DFT results

HfZrN2O in Cm | mBJ (remark: doubtful) | electron band mass 2.29 m0